Simulation summary

[PBE] lead mercury zinc selenide Pb6HgZnSe8 in P2/m, (001) plane strained biaxially by +1.2%: hole mass (harmonic mean over directions) = 0.313 m_e, energy relative to the unstrained cell = 1.062 meV/atom, mean in-plane stress, positive in tension = 0.506 GPa
[LDA (VWN)] PdNi in P-6m2: density of states within about 0.2 eV of the Fermi level = 1.951 states/eV per atom, mean Fermi velocity = 2.033 10⁵ m/s, spin polarisation near the Fermi level = -80.76 %, largest spin moment on one atom = 0.809 μB
[WC] As2SeTe2 in R-3m: calculated band gap = 0.20 eV; vs expt.: As2SeTe2 (amorphous): optical gap 0.83 eV (298 K, photon energy where absorption coefficient is about 8 cm-1, optical transmission)
[PBEsol] gold tin antimonide AuSn2Sb2 in Aea2 (remark: doubtful): density of states within about 0.2 eV of the Fermi level = 0.490 states/eV per atom
[LAK] Hf5C2N3 in R-3m, -1.2% biaxial strain in the (0001) plane: density of states within about 0.2 eV of the Fermi level = 0.213 states/eV per atom
[vdW-DF-C09] silver bismuth chloride AgBiCl4 in C2/m: lowest optical phonon at the zone centre (negative if imaginary) = 22.53 cm⁻¹
[PBE] tungsten aluminum nitride WAl3N2 in Imm2: volume = 11.6 Å³/atom
[GFN1-xTB (tight binding)] ZrS2, sheet, -0.75% uniaxial strain along a shortest lattice vector: energy relative to the unstrained cell = 0.338 meV/atom, uniaxial stress, positive in tension = -0.351 N/m
[LDA] TiNbW2S4Se4 in P-6m2: volume = 18.6 Å³/atom
[PET-OMat-S+D3(BJ) (machine-learned potential)] Ga2S2Te in I4_1md, at 2 GPa: lowest optical phonon at the zone centre (negative if imaginary) = 50.11 cm⁻¹
[r2SCAN] rock-salt ScN in Fm-3m, +3% uniaxial strain along [001], other dimensions held: energy relative to the unstrained cell = 11.81 meV/atom, uniaxial stress, positive in tension = 10.42 GPa
[PBEsol] bismuth titanium aluminum oxide Bi3TiAl2O9 in P4/mmm, at 4 GPa: lattice constant a = 3.800 Å, lattice constant c = 11.36 Å, density = 8.832 g/cm³, mean distance to the nearest neighbour = 2.027 Å, shortest distance from Al to its first shell of neighbours = 1.854 Å, longest distance from Al to its first shell of neighbours = 1.901 Å
[SevenNet-l3i5 (machine-learned potential)] Y2AsPO8 in I-4m2: volume = 13.0 Å³/atom
[PBEsol] TaWC2 in P4/mmm, -0.75% biaxial strain in the (001) plane: calculated band gap = 0.00 eV
[LDA] sodium rubidium hydride NaRb3H4 in Pmmm: calculated band gap = 1.91 eV
[PBE] MgCd2HgTe4 in Cm: density = 5.546 g/cm³, mean distance to the nearest neighbour = 2.843 Å, lattice constant a = 15.48 Å, lattice constant b = 4.678 Å, lattice constant c = 8.064 Å, β of the conventional cell = 100.1 °
[PBE] LuScSi2O7 in C2, -2.25% [100] uniaxial strain: lattice constant a = 6.513 Å, lattice constant b = 8.776 Å, lattice constant c = 4.778 Å, density = 4.831 g/cm³, mean distance to the nearest neighbour = 1.732 Å, shortest distance from Lu to its first shell of neighbours = 2.171 Å
[SevenNet-0 (machine-learned potential)] ZrGeSi2O8 in C2: shear modulus (Hill average) = 19.36 GPa, Young's modulus (Hill average) = 32.34 GPa, Poisson's ratio (Hill average) = -0.165, longitudinal speed of sound in a polycrystal = 3.614 km/s, transverse speed of sound in a polycrystal = 2.730 km/s, elastic Debye temperature = 329.4 K
[PBEsol] hcp silver in P6_3/mmc: density of states within about 0.2 eV of the Fermi level = 0.288 states/eV per atom, mean Fermi velocity = 13.00 10⁵ m/s
[mBJ] yttrium lutetium aluminum oxide YLuAl2O6 in P-3m1, (10-10) plane strained biaxially by +2%, remaining dimensions unchanged: calculated smallest direct gap = 5.672 eV
[Stillinger-Weber (force field)] Zn3SeTe2 in P3m1: shear modulus (Hill average) = 26.58 GPa, Young's modulus (Hill average) = 70.39 GPa, elastic constant C11 = 113.0 GPa, elastic constant C12 = 54.64 GPa, elastic constant C13 = 42.86 GPa, elastic constant C33 = 96.87 GPa
[CHGNet 0.3.0 (machine-learned potential)] indium chromium oxide In6CrO12 in R-3: volume = 12.4 Å³/atom
[PBEsol] AgRu in P-6m2: density of states within about 0.4 eV of the Fermi level = 1.322 states/eV per atom
[vdW-DF-cx] intermetallic Co3Cu3Sn2 in R-3m: net moment = 0.39 μB/atom